{"compound": "La3Zn8Ga3 intermetallic", "space_group": "C2/m", "method": "r2SCAN", "permittivity at 633 nm (ε1)": -8.3, "permittivity at 633 nm (ε2)": 27}
{"compound": "Sr2MgGa intermetallic", "space_group": "Fm-3m", "method": "r2SCAN", "permittivity at 633 nm (ε1)": -7.2, "permittivity at 633 nm (ε2)": 17}
{"compound": "tantalum palladium phosphide TaPd5P", "space_group": "P4/mmm", "method": "r2SCAN", "permittivity at 633 nm (ε1)": 2.3, "permittivity at 633 nm (ε2)": 34}
{"compound": "Ag2Au8Al3 intermetallic", "space_group": "Cmmm", "method": "r2SCAN", "permittivity at 633 nm (ε1)": -18, "permittivity at 633 nm (ε2)": 10}